Computed values

Crystal; Case; Method; Remark; Energy required for desorption of the etch product [eV]
α-AlF3 (01-12) surface with one additional AlF3 unit on it; reaction Al(CH3CN)* + 3 F* → AlF3(CH3CN)(g) at the added Al atom (originally bonded to 5 F), 1.92 nm² cell; HSE06-D3(BJ)//r2SCAN+rVV10; "not checked against measurements; a state may be metastable"; 2.52
fluorine-terminated m-ZrO2(-111) with a F surface density of 18.0 nm⁻²; "reaction ZrI2* + 2 F* → Zr vacancy + ZrF2I2(g) at a top Zr atom (originally bonded to 6 F; already out on the surface, 6.4 Å from its lattice site), in a rebuilt form of the surface, 1.33 nm² cell"; ωB97M-V//r2SCAN+rVV10; "not checked against measurements; a state may be metastable; the surface has many rebuilt forms, and lower ones may exist; the surface is metastable, as it has a lower form"; 2.48